[hybrid DFT (HSE06)] (1 0 0) Sr2ZnNAs surface in P2_1/m, 6.5 Å slab: VBM depth below vacuum = 2.52 eV
[DFT (r2SCAN)] NbVNi12In2 in I4/mmm: DOS within ~0.4 eV of EF = 0.547 states/eV per atom, VNi6In–NbNi6In mixing energy (P4/mmm endmembers as reference) = 3.540 meV atom⁻¹
[rVV10] zirconium tungstate in P-3m1, freestanding sheet, 1L nanosheet: calculated lowest direct band-gap energy E_dir = 3.620 eV [experiment: bulk ZrW2O8 (P213): band gap = 4.0 eV (powder)]
[HISS] (0 1 0) Rb2SrSn2Se4 surface in C2/m, 6.3 Å slab: calculated lowest direct band-gap energy E_dir = 2.522 eV
[r2SCAN+SOC] Mg5Al9 in R-3m: DOS within ~0.4 eV of EF = 0.389 states/eV per atom
[PBEsol+DMFT] Ti6Mo2AlCo3 in Cmmm: largest long-lived d-shell local moment in the paramagnetic state = 0.369 Bohr magnetons, max. d-shell μ_inst = 1.710 Bohr magnetons, quasiparticle mass enhancement factor m*/mb = 1.416
[DFT (LDA)] beta-gallium(III) nitride, Rh_{Ga} center, on 1 of 16 sublattice sites (remark: doubtful: it includes the strain energy of another functional's geometry): substitutional energy = 5.10 eV
[DFT (LDA)] Hf2ZrS4Se2 in Cm, freestanding sheet, 1L nanosheet: VBM depth below vacuum = 6.12 eV
[DFT (r2SCAN)] Pb4SnTe5 in I4/mmm: mh* (harmonic average over directions) = 0.133 m0
[DFT (PBEsol)] platinum in Fm-3m: DOS within ~0.4 eV of EF = 1.527 states/eV per atom
[DFT (PBEsol)] (1 0 1) ZrPd5Zn4 surface in P4/mmm, 11.8 Å slab: surface formation energy = 1.83 J/m^2
[DFT (LDA)] (0001) Ti3W4 surface in R-3m, 12.7 Å slab: DOS within ~0.2 eV of EF = 0.988 states/eV per atom
[PBEsol+SOC] UMn4P2 in P4_2/mnm: DOS within ~0.4 eV of EF = 1.483 states/eV per atom
[hybrid DFT (HSE06)] Be5Zn5S8Te2 in Cm, Cu_{Zn} center (site 3 of 5), on 1 of 10 sublattice sites (remark: doubtful): net spin magnetic moment per cell = 0.000 Bohr magnetons, largest on-site spin moment = 0.197 Bohr magnetons
[hybrid DFT (HSE06)] YRhAu2 in P4/mmm, neutral Rh-on-Au antisite, 32-atom cell, from the pure elements (remark: doubtful: it includes the strain energy of another functional's geometry): formation energy E_f = -0.49 eV
[hybrid DFT (HSE06)] (0 1 0) La2ScTiO6 surface in P2_1/c, 11.3 Å slab: magnetic moment per atom = 0.10 Bohr magnetons per atom